Computed values

crystal; system; method; remark; result
hydroxyl-terminated α-Al2O3(0001) at a bridging OH coverage of 15.3 nm⁻²; "surface O atom (bonded to H and 2 Al, and to Hf of the adsorbate; donating 2 H bonds to O; level with the adsorbate-free surface's top heavy atom; one of 2 alike) beside the adsorbed product of the step O-H* + HfCl4 → O-HfCl3* + HCl, surface coverage 0.73 nm⁻²"; r²SCAN ΔSCF on r²SCAN+rVV10 geometries; "its lab check passed, but had no case like this; the product may have lower forms"; "O 1s XPS peak position on a binding-energy scale zeroed at the adsorbate-free surface's vacuum level and calibrated with one measured line 536.01 eV; O 1s binding energy shift relative to the substrate peak 1.77 eV; ΔBE_initial(O 1s) vs. substrate peak 1.35 eV; relaxation contribution to the O 1s chemical shift with respect to the substrate peak 0.42 eV"
Si(100)-(2×1):H,OH with one of each on every dimer and all OH along the same edge of the row; "surface O atom (bonded to H and Si, and to Ga of the adsorbate; donating an H bond to O; level with the adsorbate-free surface's top heavy atom) beside intact adsorbed GaMe3, surface coverage 0.85 nm⁻²"; PBEsol ΔSCF on r²SCAN+rVV10 geometries; its lab check passed, but had no case like this; O 1s XPS peak position on a binding-energy scale zeroed at the adsorbate-free surface's vacuum level and calibrated with one measured line 536.88 eV
bare Mo(110) slab; O atom (bonded to C and Si, and to 2 Mo of the surface) of intact adsorbed Si(OEt)4, surface coverage 0.89 nm⁻²; r²SCAN ΔSCF on r²SCAN+rVV10 geometries; "its lab check passed, but had no case like this; partly dissociated, with a bond stretched by over 18%"; O 1s BE (vs. EF, one-point calibration to experiment) 532.01 eV
(101) face of alpha-cristobalite SiO2 carrying 4.9 hydroxyls per square nanometre as single silanols; "O atom (in C7H12NOZr; bonded to H and Zr; accepting an H bond from O, donating an H bond to O) of the adsorbed product of the step O-Zr(C5H5)(NMe2)2* + H2O → O-Zr(C5H5)(NMe2)(OH)* + HNMe2 (earlier: ZrCp(NMe2)3 binds at O-H and loses NMe2 as HNMe2), surface coverage 0.61 nm⁻²"; PBEsol ΔSCF on r²SCAN+rVV10 geometries; "its lab check passed, but had no case like this; the product may have lower forms"; "O 1s XPS peak position on a binding-energy scale zeroed at the adsorbate-free surface's vacuum level and calibrated with one measured line 537.16 eV; O 1s binding energy shift relative to the substrate peak -0.78 eV"
fluorinated monoclinic HfO2(-111) surface (18.3 F/nm²); "surface O atom (bonded to 3 Hf; 3.3 Å below the adsorbate-free surface's top heavy atom; one of 2 alike) beside intact adsorbed Hf(NMe2)4, surface coverage 0.76 nm⁻²"; HSE06 ΔSCF on r²SCAN+rVV10 geometries; "its lab check passed, but had no case like this; the surface is metastable, as it has a lower form; a bond of the surface opens"; "O 1s XPS peak position on a binding-energy scale zeroed at the adsorbate-free surface's vacuum level and calibrated with one measured line 537.62 eV; O 1s binding energy shift relative to the substrate peak -0.32 eV"
CoSi2(111) without adsorbates, its outer trilayer consisting of one Co plane between two Si planes; O atom (bonded to C and Al, and to Si of the surface) of intact adsorbed AlMe2(OiPr), surface coverage 0.91 nm⁻²; RPBE ΔSCF on r²SCAN+rVV10 geometries; "its lab check passed, but had no case like this; at best metastable, as a reacted form is lower"; O 1s BE (vs. EF, one-point calibration to experiment) 531.98 eV
bare Ru(0001); "O atom (in C8H10ORu; bonded to C, and to Ru of the surface) of reacted RuCpEt(CO)2 (split into C8H10ORu (on Ru) and CO (on Ru)), coverage 0.99 per nm²"; r²SCAN ΔSCF on r²SCAN+rVV10 geometries; "its lab check passed, but had no case like this; other products may be lower"; O 1s BE (vs. EF, one-point calibration to experiment) 531.37 eV
clean RuAl(110) slab; O atom (bonded to S, and to Ru of the surface) of intact adsorbed SOCl2, surface coverage 1.00 nm⁻²; r²SCAN ΔSCF on r²SCAN+rVV10 geometries; "its lab check passed, but had no case like this; partly dissociated, with a bond stretched by over 18%; at best metastable, as a reacted form is lower"; O 1s BE (vs. EF, one-point calibration to experiment) 530.85 eV
o-phase Hf0.5Zr0.5O2 with W(001) top and bottom electrodes; "O atom (bonded to 1 W at 1.96 Å and 2 Zr at 2.07 to 2.14 Å; 1.9 Å into the orthorhombic Hf0.5Zr0.5O2 from the electrode's outer plane that the polarization points away from) in a stack"; LAK ΔSCF on r²SCAN geometries; "atoms' shifts narrowly missed their lab check; one small model of the interface; the oxide's binding energies are probably too high"; O 1s BE (vs. EF, calibrated to one measured line) 530.60 eV
bare Rh(111) slab; O atom (bonded to H and O, and to Rh of the surface) of intact adsorbed H2O2, surface coverage 1.01 nm⁻²; r²SCAN ΔSCF on r²SCAN+rVV10 geometries; at best metastable, as a reacted form is lower; O 1s BE (vs. EF, one-point calibration to experiment) 533.10 eV
bare Cu(111) slab; O atom (bonded to Ru) of intact adsorbed RuO4, surface coverage 1.14 nm⁻²; r²SCAN ΔSCF on r²SCAN+rVV10 geometries; "its lab check passed, but had no case like this; a charge-transfer final state, so the main line may lie higher"; O 1s BE (vs. EF, one-point calibration to experiment) 529.52 eV
TiN(111), with a full layer of O in the places of the next N, and H on one O in three; "O atom (in OH; bonded to H, and to Ti of the surface; one of 2 alike) of reacted H2O2 (split into 2 × OH (on Ti)), coverage 1.08 per nm²"; RPBE ΔSCF on r²SCAN+rVV10 geometries; "its lab check passed, but had no case like this; an idealized termination; other products may be lower"; O 1s BE (vs. EF, one-point calibration to experiment) 531.65 eV
Si0.5Ge0.5(100)(2×1) surface with one hydrogen atom bonded to each end of every dimer; O atom (bonded to 2 Si of the surface) of reacted N2O (split into N2 (with no bond to the surface) and O (on Si)), surface coverage 0.82 nm⁻²; r²SCAN ΔSCF on r²SCAN+rVV10 geometries; "one random arrangement of the alloy; other products may be lower"; O 1s XPS peak position on a binding-energy scale zeroed at the adsorbate-free surface's vacuum level and calibrated with one measured line 535.86 eV
Ir(111) with a quarter monolayer of O adsorbed at fcc hollows in a (2×2) pattern; O atom (bonded to O, and to 2 Ir of the surface) of intact adsorbed O2, surface coverage 0.98 nm⁻²; r²SCAN ΔSCF on r²SCAN+rVV10 geometries; -; O 1s BE (vs. EF, one-point calibration to experiment) 531.25 eV
fluorinated monoclinic ZrO2(-111), with 18.0 F per nm²; "surface O atom (bonded to 3 Zr; 1.9 Å below the surface's top heavy atom; one of 3 alike)"; r²SCAN ΔSCF on r²SCAN+rVV10 geometries; "its lab check passed, but had no case like this; the surface is metastable, as it has a lower form"; "O 1s photoelectron peak position on a vacuum-referenced binding-energy scale calibrated with one experimental line 538.06 eV; O 1s binding energy shift relative to the substrate peak 0.55 eV; ΔBE_initial(O 1s) vs. substrate peak 0.29 eV; relaxation contribution to the O 1s chemical shift with respect to the substrate peak 0.26 eV"
(010)-oriented monoclinic HfO2 between two (001)-oriented TiN electrodes with O added at an areal density of 7.5 nm⁻²; "O atom (bonded to 2 Ti at 1.73 to 2.19 Å and 1 Hf at 2.10 Å; 3.0 Å from the defect's centre; 2.1 Å into the monoclinic HfO2(010) from the electrode's outer plane) at Al on Hf's site (3.4 Å into the monoclinic HfO2(010) from the electrode's outer plane) in a stack"; LAK ΔSCF on r²SCAN geometries; "atoms' shifts narrowly missed their lab check; one small model of the interface; the oxide's binding energies are probably too high"; O 1s BE (vs. EF, calibrated to one measured line) 529.74 eV